Within HSE06, the Al–Ni complex (Al_Si–Ni_i) in diamond cubic Si (charge 0, spin 1/2, about Cs symmetry, nucleus: Si with 1 Ni at 2.32 Å and 4 Si at 2.35 to 2.45 Å, 2.32 Å from the atom with the most spin) (remark: the isotropic part lacks core polarization) is found to have a smallest-magnitude principal value of the ²⁹Si hyperfine tensor of -1.55 MHz, a median-magnitude eigenvalue of A(²⁹Si) of -1.90 MHz and a ²⁹Si HF tensor principal value Aii (largest in magnitude) of -31.7 MHz.